| compound | space group | case | theory | remark | result |
|---|---|---|---|---|---|
| MgZnO2 | P3m1 | neutral Zn vacancy, 36-atom cell, from the pure elements | PBE+D3(BJ) | doubtful: it includes the strain energy of another functional's geometry | formation energy 6.21 eV |
| CsCl-type CdSc | - | (110) surface, d_slab = 14.8 Å | WC | doubtful: it includes the strain energy of another functional's geometry | surface energy 1.28 J/m² |